When InAl<sub>2</sub>GaAsP<sub>3</sub> in Pm, No. 6 is calculated with PET-MAD-S 1.6 (machine-learned potential), the lowest optical phonon at the zone centre (negative if imaginary) is 64.57 cm⁻¹. When Ni<sub>2</sub>Te in P6<sub>3</sub>/mmc, No. 194 is calculated with PBEsol, the lowest optical phonon at the zone centre (negative if imaginary) is 88.25 cm⁻¹.